Within HSE06-D3(BJ)//r2SCAN+rVV10, the etch step F2(g) → F (on a further Si) + F (on its neighbour Ge and a further Si), with the surface's Ge-Si parted (the first reaction of F2 near the Ge-Ge back bond of (*Ge)2GeF2; once the site has reacted with 1 F2) on Si₀.₅Ge₀.₅(100)-(2×1) surface, each dimer atom capped by one F (in-plane supercell area: 1.22 nm2) (remark: r2SCAN+rVV10 missed its lab check on barriers; another bond may react more easily; one random arrangement of the alloy; the saddle may be that of another motion) is found to have an activation barrier relative to the adsorbed state of 0.03 eV, a ΔETS (relative to the separated reactants) of 0.00 eV, a barrier height for the reverse reaction of 5.51 eV and an effective activation energy Ea,eff (largest uphill climb from any state to a later one) of 0.03 eV.